DFT results

Ta2Ni3Pt4 (C2/m) by r²SCAN -> ρ × λ (worst axis) 23.7 ×10⁻¹⁶ Ω m²
AgBa2Sr (Cmcm, No. 63) by r²SCAN -> ρ × λ (worst axis) 38.3 ×10⁻¹⁶ Ω m², degree of transport spin polarisation 5 %
NiPt2Y3 (P21/m, No. 11) by r²SCAN -> ρ × λ (worst axis) 26.2 ×10⁻¹⁶ Ω m²
TaNi2Ru (I4/mmm) by r²SCAN -> ρ × λ (worst axis) 18.1 ×10⁻¹⁶ Ω m², degree of transport spin polarisation 7 %
CHfTa (P3m1, No. 156) by r²SCAN -> ρ × λ (worst axis) 11.0 ×10⁻¹⁶ Ω m², degree of transport spin polarisation -7 %
Cu3HfS4 (Amm2) by r²SCAN -> ρ × λ (worst axis) 28.9 ×10⁻¹⁶ Ω m²
CaCu5In2 (Immm, No. 71) by r²SCAN -> ρ × λ (worst axis) 12.8 ×10⁻¹⁶ Ω m²
Cu5HfZn7 (Imm2, No. 44) by r²SCAN -> ρ × λ (worst axis) 13.5 ×10⁻¹⁶ Ω m²
BiMgPt6 (P4/mmm, No. 123) by r²SCAN -> ρ × λ (worst axis) 20.9 ×10⁻¹⁶ Ω m²
Ni2Sn4Sr3 (C2/m, No. 12) by r²SCAN -> ρ × λ (worst axis) 43.4 ×10⁻¹⁶ Ω m²
Ba8IrPt3 (R-3m, No. 166) by r2SCAN+rVV10 -> ρ × λ (worst axis) 41.4 ×10⁻¹⁶ Ω m²
Au8Mg2Ni (Immm, No. 71) by r²SCAN -> ρ × λ (worst axis) 17.5 ×10⁻¹⁶ Ω m²
B2Ir6Sn5 (P-62m, No. 189) by r²SCAN -> ρ × λ (worst axis) 37.1 ×10⁻¹⁶ Ω m²
CuLa (Cmcm, No. 63) by r²SCAN -> ρ × λ (worst axis) 22.3 ×10⁻¹⁶ Ω m², degree of transport spin polarisation 1 %
MnNbNi9V (R3m, No. 160) by r²SCAN -> ρ × λ (worst axis) 56.1 ×10⁻¹⁶ Ω m², degree of transport spin polarisation 28 %
SrAu6Al3 (P1) by r²SCAN -> ρ × λ (worst axis) 25.0 ×10⁻¹⁶ Ω m²
Ag2Al7La3 (R-3m, No. 166) by r²SCAN -> ρ × λ (worst axis) 34.2 ×10⁻¹⁶ Ω m²
Mg3Ag5 (P4/mmm) by r²SCAN -> ρ × λ (worst axis) 12.2 ×10⁻¹⁶ Ω m²
MnZn (P4/nmm, No. 129) by r²SCAN -> ρ × λ (worst axis) 12.8 ×10⁻¹⁶ Ω m²
H8Yb3 (P-31m, No. 162) by r²SCAN -> ρ × λ (worst axis) 97.9 ×10⁻¹⁶ Ω m², degree of transport spin polarisation 0.0 %
Sc3TiGa4 (Pmma) by r²SCAN -> ρ × λ (worst axis) 35.7 ×10⁻¹⁶ Ω m², degree of transport spin polarisation -18 %
LaY4Ag (P4/mmm) by r²SCAN -> ρ × λ (worst axis) 85.2 ×10⁻¹⁶ Ω m²
Ca2Co2Ge2N (C2/m) by r²SCAN -> ρ × λ (worst axis) 66.2 ×10⁻¹⁶ Ω m²
Cu4Ga2La3 (C2/m, No. 12) by r²SCAN -> ρ × λ (worst axis) 19.9 ×10⁻¹⁶ Ω m²
CaGa2La2Pd4 (C2/m, No. 12) by r²SCAN -> ρ × λ (worst axis) 26.8 ×10⁻¹⁶ Ω m²
RhSiSr2 (R3m, No. 160) by r2SCAN+rVV10 -> ρ × λ (worst axis) 55.4 ×10⁻¹⁶ Ω m²
Au5Ba6Sn (Immm, No. 71) by r²SCAN -> ρ × λ (worst axis) 30.2 ×10⁻¹⁶ Ω m²
AgAl3Ta2 (P63/mmc, No. 194) by r²SCAN -> ρ × λ (worst axis) 55.6 ×10⁻¹⁶ Ω m²
AlCu2Y (R-3m, No. 166) by r²SCAN -> ρ × λ (worst axis) 22.9 ×10⁻¹⁶ Ω m²
AlBa2CaGe2 (Ibam, No. 72) by r²SCAN -> ρ × λ (worst axis) 66.2 ×10⁻¹⁶ Ω m², degree of transport spin polarisation 50 %
TiW (P4/nmm, No. 129) by r²SCAN -> ρ × λ (worst axis) 12.2 ×10⁻¹⁶ Ω m², degree of transport spin polarisation 18 %
Fe2Zn3 (I4/mmm, No. 139) by r²SCAN -> ρ × λ (worst axis) 12.4 ×10⁻¹⁶ Ω m², degree of transport spin polarisation 60 %